DFT results

Crystal & Symmetry & Method & Absorptive part of the interband relative permittivity at 0.5 eV & Absorptive part of the interband relative permittivity at 0.75 eV & Absorptive part of the interband relative permittivity at 1 eV & Absorptive part of the interband relative permittivity at 1.25 eV & Absorptive part of the interband relative permittivity at 1.5 eV & Absorptive part of the interband relative permittivity at 2 eV \\
\hline
ZnCu$_5$ & Cmmm & r²SCAN & 29 & 7.5 & 3.5 & 2.2 & 1.8 & 3.4 \\